a-InGaZnO (In:Ga:Zn = 1:1:4), O atom (bonded to 1 In, 1 Ga and 1 Zn; 2.76 Å from the defect) at interstitial H (charge -1; as a hydroxyl; nearest metals In at 2.4 Å, Zn at 2.5 Å, In at 2.6 Å, Zn at 2.6 Å and Ga at 3.5 Å) | r2SCAN (remark: not checked against measurements; a learned potential made the glass; it may ionize in a larger cell; metals trap two of the electrons, and in HSE06 such forms are almost never as stable as charge +1; without the cell's charged background, about 0.2 eV higher per unit of positive charge; with the core hole its sign may differ) | initial-state ΔBE(O 1s) vs. the O mean in the defect-free film: 0.05 eV | initial-state oxygen 1s core-electron binding energy minus that of the same atom without the defect: 0.01 eV
amorphous Ta2O5 with 4.7 OH per nm², reaction O-H* + HfCl4 → O-HfCl3* + HCl at a full inhibitor layer of aniline (bound by aniline + OH* → C6H6N* + H2O; 3.9 per nm²), less one molecule per cell,, 1.27 nm² cell | HSE06-D3(BJ)//r²SCAN+rVV10 (remark: not checked against measurements; one patch of a glass that a learned potential made; the slab has a lower form) | ΔE‡ relative to the separated reactants: -0.32 eV | ΔE‡ (from the adsorbed state): 0.94 eV | change in transition-state energy due to the inhibitor (inhibited − uninhibited, most favorable site on each): 1.24 eV | ΔEr for forming the adsorbed products from the non-interacting reactants: -0.77 eV | ΔE_rxn (separated reactants → separated products): -0.60 eV
hexagonal Ba3Ga2Al3 in P63/mmc, no. 194, r2SCAN-optimized geometry | r²SCAN + Boltzmann transport with a constant relaxation time (remark: this method missed its lab check on Hall coefficients for a constant mean free path; a component's sign depends on the scattering that is assumed) | ordinary Hall coefficient R0 at 295 K in a weak field parallel to a (negative for electron-like carriers): 5.87 ×10⁻¹⁰ m³/C | RH (ordinary, B → 0, B ∥ c, T = 295 K, negative if electron-like): -6.69 ×10⁻¹⁰ m³/C | directional mean of the ordinary Hall coefficient for ωcτ ≪ 1 at 295 K (RH < 0 for electrons): 1.69 ×10⁻¹⁰ m³/C
splitting of surface-bound NH3 into surface-bound NH2 and H on the rhodium (111) surface already carrying 1.3 cyclopentadienyl ligands per square nanometer, surface cell area 1.57 nm² | r²SCAN+rVV10//rev-vdW-DF2 (remark: the same calculation in rev-vdW-DF2 missed its lab check on clean surfaces' barriers; the slab's lower magnetic state isn't used; the clean surface's cell may differ in width) | coverage-induced shift of the transition-state energy from its clean-surface value, both relative to the gas phase: 0.16 eV
hydroxylated (010) surface of β-Ga2O3 with terminal and bridging OH densities of 5.8 and 5.8 nm⁻² respectively, band of the O-H stretch of hydrogen-bonded OH bonded to two Ga (the highest in wavenumber of 4 such; 2 modes per cell), cell area 1.4 nm² | rev-vdW-DF2 | mean bond distance of the stretching bonds: 0.990 angstrom
adsorbate-free Ru (0001) facet, C atom (in C5H7CuO2; bonded to 3 H and C; C-C 1.51 Å) of the adsorbed product of the step Cu(acac)2 → Cu(acac)* + acac*, adsorbed at a surface density of 0.99 × 10¹⁴ per cm² | RPBE ΔSCF on r²SCAN+rVV10 geometries (remark: its lab check passed, but had no case like this; the product may have lower forms) | carbon 1s electron binding energy below the Fermi level after calibration against a single experimental peak: 284.81 eV
SiH3Cl* dissociation to SiH2Cl* + H* at the (110) surface of molybdenum | RPBE//rev-vdW-DF2 (remark: not checked against measurements) | surface reaction energy ΔE, each adsorbate in its own cell: -0.41 eV
Ir2Si-terminated MnP-type IrSi(101) / 7.3 Cl atoms per nm² / Ir2Si-terminated MnP-type IrSi(101) junction, listed from the bottom up, close-packed rows parallel, the two leads twinned | PBEsol + Landauer transport (remark: the same calculation in r2SCAN missed its lab check on sharp joins of pure metals; an idealized interface; may not be converged) | specific resistance: 8.39 fΩ m² | mean electron reflection probability: 68.4 % | Landauer G/A: 0.08142 ×10¹⁵ S/m²
unsupported 6-cation-layer (001) slab cleaved from ferroelectric o-HfO2 (Pca21), polar axis along c, 1×2 supercell (52 Å²) with 2 OH⁻ adsorbed on the positive surface and 2 H⁺ on the negative surface, 1 Be substituting for Hf and 1 oxygen vacancy, dopants in the outermost cation layer of the positive polar surface | r²SCAN on r²SCAN+rVV10 geometries (remark: the same calculation in r2SCAN+rVV10 missed its lab check; includes a lasting rearrangement of the host; the doped film is only metastable with the dopants in the middle) | segregation energy from the film's middle (negative if favorable): -1.197 eV per Be
adsorbate-free Ir (111) facet, N atom (in C6H14NSi; bonded to 2 C and Si) of reacted SiH3(NiPr2) (split into C6H14NSi (on Ir) and 3 × H (on Ir)), adsorbed at a surface density of 0.98 × 10¹⁴ per cm² | RPBE ΔSCF on r²SCAN+rVV10 geometries (remark: its lab check passed, but had no case like this; other products may be lower) | nitrogen 1s electron binding energy below the Fermi level after calibration against a single experimental peak: 398.00 eV
the reaction HF* + O* → OH* + F* on Co(0001) | harmonic transition-state theory on optB88-vdW//rev-vdW-DF2 (remark: the same calculation in rev-vdW-DF2 missed its lab check on barriers; a lower minimum lies just before the saddle) | log10 of the site-normalized forward rate constant in s⁻¹ at unit coverages, 200 °C: 13.0 | log10 of the site-normalized forward rate constant in s⁻¹ at unit coverages, 300 °C: 13.0 | log10 of the site-normalized forward rate constant in s⁻¹ at unit coverages, 400 °C: 12.6
cubic Li2RhAl in F-43m, no. 216 | r²SCAN with spin–orbit coupling (remark: not checked against measurements) | total Fermi surface area, summed over both spins: 31.6 Å⁻² | average Fermi velocity: 8.74 ×10⁵ m/s | N(EF): 0.304 states/(eV atom)
silicon (100) surface (2×1) whose dimers each carry one hydrogen atom and one OH group, with all the groups on the same side of the row, O atom (in C4H8O; bonded to C, and to Si of the surface) of reacted butanal (inserted into a surface Si-Si bond), adsorbed at a surface density of 0.85 × 10¹⁴ per cm² | r²SCAN ΔSCF on r²SCAN+rVV10 geometries (remark: other products may be lower) | EB(O 1s) (adsorbate-free surface E_vac = 0, calibrated to one experimental line): 536.07 eV
the gas-phase dissociative electron attachment e⁻ + MoBr(CO)2 → Mo(CO)2 + Br⁻ | r²SCAN-D4//ωB97X-D3(BJ) (remark: not checked against measurements; a ground state's spin is unsure) | thermochemical threshold at 0 K: 0.42 eV
α-cristobalite SiO2(101) with 4.9 single silanols per nm², C atom (in C6H6N; bonded to N and 2 C) of the adsorbed product of the step OH* + aniline → NHPh* + H2O, coverage 0.61 per nm² | r²SCAN+rVV10 (remark: the product may have lower forms) | d(C–N): 1.39 angstrom | length of the C–C bond: 1.40 angstrom | Δz above the uppermost heavy atom of the adsorbate-free surface: 1.1 angstrom
a-InGaZnO (In:Ga:Zn = 2:1:2), O atom (bonded to 3 In and 1 Zn; 3.43 Å from the defect) at interstitial H (charge -1; as H on metal; nearest metals In at 1.9 Å, In at 2.0 Å, Zn at 3.1 Å, Zn at 3.3 Å and Zn at 3.5 Å) | r2SCAN (remark: such values missed their lab check; a learned potential made the glass; usually not the lowest form at this charge; includes a lasting rearrangement of the glass) | ¹⁷O NMR quadrupolar coupling parameter C_Q: -2.60 MHz | electric field gradient asymmetry parameter: 0.68
TiN(001)/amorphous HfO2/TiN(001) with an excess of 5.2 O atoms nm⁻², O atom (bonded to 1 Ti at 1.80 Å and 2 Hf at 2.08 to 2.21 Å; bonded to the added Ti; 3.9 Å into the amorphous HfO2 from the electrode's outer plane) at Ti on Hf's site (2.6 Å into the amorphous HfO2 from the electrode's outer plane) in a stack | LAK ΔSCF on r²SCAN geometries (remark: atoms' shifts narrowly missed their lab check; one small model of the interface; the stack has a lower, rebuilt form) | ΔEB(O 1s) relative to the same atom in the defect-free system: 0.05 eV
am-In2O3, H atom (neighbours In at 1.76 Å (which has 4 O); nearest O at 2.83 and 2.96 Å) at an O vacancy holding one H (charge -1; as H on metal; the missing O was bonded to 3 In; nearest metals In at 2.1 Å, In at 2.4 Å, In at 2.5 Å, In at 3.2 Å and In at 3.6 Å) | LAK on r²SCAN geometries (remark: such values missed their lab check, which had only other elements; a learned potential made the glass; it may ionize in a larger cell; metals trap two of the electrons, and in HSE06 such forms are almost never as stable as charge +1; includes a lasting rearrangement of the glass) | nuclear quadrupole coupling constant C_Q of ²H: 0.060 MHz | electric field gradient asymmetry parameter: 0.06
2H-AlN, diffusion of Al-site Hf via Al vacancies, path: the lowest for long-range travel, charge -2 | PBEsol (remark: a rival form or path lies close; not checked against measurements) | minimum eigenvalue of ΔPij = Pij(saddle) − ⟨Pij(ground state)⟩, averaged over orientations, P being the elastic dipole tensor (positive for expansion): -7.6 eV | middle eigenvalue of ΔP = P_saddle − ⟨P_ground state⟩, with ⟨ ⟩ the average over orientations (positive for lattice expansion): 1.2 eV | highest principal value of the activation elastic dipole tensor (saddle point minus orientation-averaged ground state, positive for expansion): 16.4 eV
a-InGaZnO (In:Ga:Zn = 1:4:1) with one O atom replaced by Cl, EF at the CB minimum, chemical potentials set to half the Cl2 and O2 energies, oxygen site previously 1.82 Å from Ga, 1.96 Å from Zn and 2.08 Å from In | HSE06 (relaxed in HSE06) (remark: a learned potential made the glass; not checked against measurements; one site in one model; includes a lasting rearrangement of the glass) | formation energy at charge -1: 3.04 eV
O/Cu(100) (fcc Cu) at 3.9 O atoms/nm² after random deposition and annealing, 2-sample average, 102 Å² lateral cell | LAK + Boltzmann transport (remark: the same calculation in r2SCAN missed its lab check; the samples are probably one ordered structure) | surface diffuseness 1 − p (0 = fully specular): 0.691 | excess resistivity × film thickness per surface, thick-film limit: 7.88 μΩ cm nm
polar orthorhombic (Pca21) Hf0.5Zr0.5O2 with Ga on 6.25% of the cation sites and compensating vacancies on 1.56% of the O sites, (111) film at +1% biaxial strain, one quasi-random Hf15Zr15Ga2O63 cell | r²SCAN+rVV10 | average Born effective charge of Ga: 3.49 e | average Born effective charge of Hf: 5.21 e | average Born effective charge of Zr: 5.29 e | average Born effective charge of O: -2.61 e
trigonal Ni2Al3 in P-3m1, no. 164, F interstitial defect | r²SCAN + defect scattering theory (remark: not checked against measurements) | Tr(Δρ0)/(3c) (c → 0): 5.25 μΩ cm per at.% | residual resistivity increase per at.% of defects along [100], dilute limit: 4.43 μΩ cm per at.% | c-axis residual resistivity per atomic percent in the dilute limit: 6.90 μΩ cm per at.%
a-InGaZnO (In:Ga:Zn = 3:1:2), Zn atom (bonded to 4 O; 3.69 Å from the defect) at an O vacancy holding one H (charge +1; as H on metal; the missing O was bonded to 4 In; nearest metals In at 2.1 Å, In at 2.3 Å, In at 2.3 Å, In at 2.5 Å and Ga at 3.5 Å) | LAK on r²SCAN geometries (remark: such values missed their lab check; a learned potential made the glass; the sign means little, as η is near 1) | ⁶⁷Zn C_Q: 17.1 MHz
diamond-cubic Ge in Fd-3m, no. 227, Ir on a lattice site, at the measured lattice, charge +1, atom: Ge with 1 Ir at 2.38 Å and 3 Ge at 2.48 Å, 2.4 Å from the defect | r2SCAN | net Bader charge on Ge in the ground state: 0.19 e | shift in the QTAIM atomic charge of Ge from its value in the defect-free crystal: 0.19 e
bimolecular gas-phase abstraction step Cl + Al(CH3)2Cl → Al(CH2)(CH3)Cl + HCl | ωB97X-D3(BJ) | ΔrS(298 K, 1 bar): 21.0 J/(mol K) | ΣZPE(products) − ΣZPE(reactants): -14.7 kJ mol⁻¹
CeO2 in Fm-3m, fluorite-type structure, in shear on (111) along [11-2], other stresses relaxed | r2SCAN | strain energy at 1.4% shear strain: 0.7 meV/atom | strain energy at 3.5% shear strain: 4.4 meV/atom | strain energy at 7% shear strain: 17.4 meV/atom | strain energy at 10.5% shear strain: 38.0 meV/atom | strain energy at 14% shear strain: 65.3 meV/atom | strain energy at 17.5% shear strain: 98.3 meV/atom
gas-phase reaction In(iPr-amd)3 + H2O → In(OH)(iPr-amd)2 + HiPr-amd, iPr-amd: N,N'-diisopropylacetamidinato | transition-state theory on PBE0-D3(BJ) (remark: not checked against measurements; the saddle lies below the separated products; the barrier from the reactants' complex may be much higher) | decadic logarithm of the rate per molecule (s⁻¹) at T = 200 °C with 100 Pa of the co-reactant: 0.7 | decadic logarithm of the rate per molecule (s⁻¹) at T = 300 °C with 100 Pa of the co-reactant: 0.9 | decadic logarithm of the rate per molecule (s⁻¹) at T = 400 °C with 100 Pa of the co-reactant: 1.0
monoclinic InGaZnO4 in P2/m, no. 10, H interstitial defect, cation-ordered supercell, global-minimum configuration found per charge state | r2SCAN (remark: not checked against measurements) | relaxation volume (charge state +1, electron reservoir at the VBM): 6.1 Å³ | relaxation volume for q = +1, EF at the CBM: 9.3 Å³ | change in formation energy per unit tensile biaxial strain in the (001) plane for charge state +1 with the Fermi level at the valence band maximum: 59 meV/% | strain derivative of the defect formation energy under uniaxial tension along [100], charge state +1, Fermi level at the VBM: 0 meV/%
polar orthorhombic (Pca21) Hf0.5Zr0.5O2 with Ti on 6.25% of the cation sites, (111) film at +3% biaxial strain, one quasi-random Hf15Zr15Ti2O64 cell | LDA (remark: not checked against measurements; linear only in small fields) | mean static dielectric constant at fixed strain: 31.9 | static relative permittivity εr along the film normal at constant strain: 30.8 | clamped static relative permittivity along a (long axis): 24.4 | ε22(0), electronic plus ionic, at fixed strain: 35.3 | polar-axis (c) static dielectric constant, strain-clamped: 36.1
the gas-phase reaction In(NEtMe)3 + H2O → In(NEtMe)2(OH) + HNEtMe | transition-state theory on r²SCAN-D4//PBE0-D3(BJ) (remark: not checked against measurements; the saddle lies below the separated products; the reactants first form a complex; the barrier from the reactants' complex may be much higher; at the collision or kT/h limit) | decadic logarithm of the rate per molecule (s⁻¹) at T = 200 °C with 100 Pa of the co-reactant: 7.0 | decadic logarithm of the rate per molecule (s⁻¹) at T = 300 °C with 100 Pa of the co-reactant: 6.9
tetragonal YNi2Si2 in I4/mmm, no. 139 | PBEsol + Boltzmann transport (remark: the same calculation in r2SCAN missed its lab check) | ρa(673 K), phonon-limited: 45.3 uOhm cm | ρph along the c axis at 673 K: 25.7 uOhm cm | orientationally averaged phonon-limited resistivity at 673 K: 36.1 uOhm cm